Simulation summary

PET-OMat-S (machine-learned potential) run on Mg₂ZnNi in P4/mmm finished: lowest optical-branch frequency at the BZ center (negative for an imaginary mode) = 47.07 cm-1
SevenNet-l3i5 (machine-learned potential) run on MgHfPtZn in F4̄3m, pressurized to 10 GPa finished: lowest optical-branch frequency at the BZ center (negative for an imaginary mode) = 78.27 cm-1
DFT-r2SCAN run on ScGaAlN3 in P3m1, +1.5% biaxial strain in the (0001) plane finished: perpendicular strain ε⊥ along the (0001) normal = -0.511 %
vdW-DF2 run on BaHOBr in P6₃mc finished: formation energy from the elements = -2.33 eV/atom
WC run on FePdCu2 in P4mm, -1% uniaxial strain along [100] finished: calculated bandgap energy = 0.00 eV
DFT-HSE06 run on LaAg₂Al₂ in I4/mmm, (110) biaxial strain, ε = -0.75% finished: calculated bandgap energy = 0.00 eV
SevenNet-0 (machine-learned potential) run on CuAl2Se3Br in Cm finished: mean atomic volume = 25.2 Å³/atom
DFT-HSE06 run on Li₂CaThTe₄ in P2/m finished: Debye characteristic temperature from elastic data = 186.2 K
DFT-r2SCAN run on Cd₂AsP₃ in C2 finished: average nearest-neighbor distance around As (CN = 4) = 2.536 Å, average nearest-neighbor distance around P (CN = 4) = 2.436 Å
PET-OMat-S+D3(BJ) (machine-learned potential) run on In5P2As3 in Imm2 finished: G_VRH = 27.79 GPa, isotropic Young's modulus in the Voigt–Reuss–Hill (VRH) scheme = 71.77 GPa, polycrystalline Poisson's ratio ν (Hill average) = 0.291, calculated Vickers hardness (empirical relation) = 4.196 GPa, longitudinal wave velocity of the polycrystalline aggregate = 4.247 km s⁻¹, vt (polycrystal) = 2.305 km s⁻¹
DFT-r2SCAN run on AgAl in Pmma finished: bulk elastic modulus = 103 GPa
DFT-r2SCAN run on CdTa₃B₈ in P6/mmm (remark: doubtful: it relaxed to a cell whose proportions differ from the given one's by over 8%) finished: formation energy from the elements = -0.41 eV/atom
PET-OMAD-S+D3(BJ) (machine-learned potential) run on Mg₂Zn₃SeTe₄ in R3m finished: formation energy from the elements = -0.56 eV/atom
DFT-r2SCAN run on Ag₂ZnIn in I4̄m2 finished: mean atomic volume = 17.8 Å³/atom
WC run on Ba₂CuZn in R3m, pressurized to 1.5 GPa finished: DOS within ~0.2 eV of EF = 0.840 states/eV per atom, average vF = 3.938 10⁵ m/s
DFT-r2SCAN run on Al3B2As5 in R3m finished: lowest optical-branch frequency at the BZ center (negative for an imaginary mode) = 56.63 cm-1